1. Fe1 Ge2 Sc2 Zn4 [No. 139], antiferromagnetic order between adjacent (001) planes: HSE06 hybrid DFT calculated bandgap 0.00 eV